At the r²SCAN level, the SiGe(100)/Pd2Ge interface shows an interfacial energy σ of 0.791 J/m². At the r²SCAN level, the GaAs(100)/Sn interface shows an interfacial energy σ of 0.456 J/m². According to r²SCAN, the GaP(100)/Be interface has an interfacial energy σ of 1.60 J/m². At the r²SCAN level, the GaSb(110)/HfGe2 interface shows an interfacial energy σ of 0.619 J/m². According to r²SCAN, the CdZnTe2(001)/Rh2Ge interface has an interfacial energy σ of 1.05 J/m². At the r²SCAN level, RhSi on CdS(10-10) shows an interfacial energy σ of 1.26 J/m². At the r²SCAN level, Sc3Si5 on AlAs(110) shows an interfacial energy σ of 0.261 J/m². At the r²SCAN level, the In2AsP(001)/TaSi2 interface shows an interfacial energy σ of 1.44 J/m². According to r²SCAN, the Cd2SeTe(001)/PdGe interface has an interfacial energy σ of 0.596 J/m². According to r²SCAN, WGe2 on Si(110) has an interfacial energy σ of 0.901 J/m². According to r²SCAN, the InAlP2(110)/Sb interface has an interfacial energy σ of 0.624 J/m². According to r²SCAN, the BP(110)/TiSi2 interface has an interfacial energy σ of 1.55 J/m². At the r²SCAN level, NiSi on InGaAs2(110) shows an interfacial energy σ of 1.08 J/m². According to r²SCAN, the GaAs(110)/RhGe interface has an interfacial energy σ of 0.913 J/m². At the r²SCAN level, RhSi on Ge(111) shows an interfacial energy σ of 0.915 J/m². According to r²SCAN, the SiGe(110)/Tm interface has an interfacial energy σ of -2.84 J/m².